First-principles data

We ran r²SCAN with semicore states on an O atom (bonded to 1 In, 1 Ga and 2 Zn at 1.88 to 2.17 Å) in low-density a-InGaZnO4 (ρ = 5.53 g/cm³) (defect-free quenched configuration #6) (remark: such values missed their lab check; a learned potential made the glass) and found that its ¹⁷O quadrupole coupling constant (C_Q) is 1.43 MHz.